DFT results

Q: What does LAK on r2SCAN geometries give for a Ga atom (bonded to 4 O; 3.42 Å from the defect) at an O vacancy with one H 2.8 Å away (charge -1; as H on metal; the missing O was bonded to 2 Ga and 1 Zn; the metals nearest to the vacant site are Ga at 1.5 Å, Ga at 1.5 Å, Zn at 2.6 Å, Ga at 3.5 Å and Zn at 3.5 Å) in amorphous ternary oxide containing gallium and zinc in a mole ratio of 2 to 1 (remark: such values missed their lab check; a learned potential made the glass; metals trap two of the electrons)?
A: The ⁷¹Ga quadrupolar coupling constant C_Q is -20.9 MHz.

Task: estimate the HSE06 on r2SCAN geometries result for a Ga atom (bonded to 4 O; 3.01 Å from the defect) at an O vacancy holding one H (charge -1; as H on metal; the missing O was bonded to 1 In and 2 Ga; nearest metals Ga at 1.6 Å, Ga at 2.0 Å, In at 2.2 Å, Ga at 3.3 Å and Ga at 3.3 Å) in amorphous In-Ga oxide (In:Ga = 1:5) (remark: such values missed their lab check; a learned potential made the glass; metals trap two of the electrons, and in HSE06 such forms are almost never as stable as charge +1).
Answer: ⁷¹Ga quadrupolar coupling constant C_Q 24.6 MHz

Q: What does HSE06 on r2SCAN geometries give for a Ga atom (bonded to 4 O; 2.78 Å from the defect) at an O vacancy (charge +2; the missing O was bonded to 3 Ga; nearest metals Ga at 1.9 Å, Ga at 2.8 Å, Ga at 2.9 Å, Ga at 3.1 Å and Ga at 3.6 Å) in amorphous ternary oxide containing gallium and zinc in a mole ratio of 5 to 1 (remark: such values missed their lab check; a learned potential made the glass; includes a lasting rearrangement of the glass)?
A: The ⁷¹Ga quadrupolar coupling constant C_Q is 27.2 MHz.

Q: What does r²SCAN give for a Ga atom (bonded to 4 O; 3.43 Å from the defect) at an O vacancy holding one H (charge -1; as H on metal; the missing O was bonded to 3 Ga; nearest metals Ga at 1.4 Å, Ga at 1.7 Å, Ga at 2.1 Å, Ga at 3.1 Å and Ga at 3.5 Å) in amorphous Ga2O3 (remark: such values missed their lab check; a learned potential made the glass; metals trap two of the electrons)?
A: The ⁷¹Ga quadrupolar coupling constant C_Q is 9.7 MHz and the quadrupolar asymmetry is 0.70.